Simulation summary

We ran HSE06 on r2SCAN geometries on an O atom (bonded to 1 In, 1 Ga and 1 Zn; 3.21 Å from the defect) at an O vacancy (charge +2; the missing O was bonded to 3 In and 1 Ga; nearest metals In at 2.4 Å, In at 2.6 Å, Ga at 2.7 Å, In at 3.0 Å and Zn at 3.6 Å) in amorphous InGaZnO4 of low density (4.75 g/cm³) (remark: such values missed their lab check; a learned potential made the glass; the structure isn't a minimum in HSE06; includes a lasting rearrangement of the glass) and found that its ¹⁷O quadrupolar coupling constant C_Q is 5.35 MHz.

We ran r²SCAN on ZrOsSi (Pnma) (r²SCAN geometry, b < a < c setting) (remark: it has a gap, or nearly one, in some functional, so may be no metal) and found that its mean Fermi velocity v$_{F}$ is 2.48 ×10⁵ m/s.